Calculated properties

Q: What does PBEsol+U give for Fe2 Ho1 Sn2 in I4/mmm?
A: The N(E) within ~0.2 eV of E$_F$ is 0.702 states/eV per atom, the DOS spin polarization near E$_F$ is -28.45 % and the maximum local spin moment is 4.087 μ_B.

Task: estimate the r²SCAN result for K$_2$TaSbO$_6$ in P4/mmm, No. 123.
Answer: mean atomic volume 13 A^3/atom